Computed values

Task: estimate the r²SCAN on HSE06 geometries result for indium-site magnesium in bixbyite indium oxide (charge 0, spin 1/2, on the In site with 6 O at a mean 2.19 Å, about C2 symmetry, nucleus: In with 6 O at 2.17 to 2.23 Å, 4.74 Å from the atom with the most spin, mean of 2 alike) (remark: a lower, rearranged state exists; the isotropic part lacks core polarization).
Answer: isotropic ¹¹⁵In hyperfine coupling a -11.1 MHz and axial ¹¹⁵In hyperfine coupling b (A∥ = a + 2b) 0.33 MHz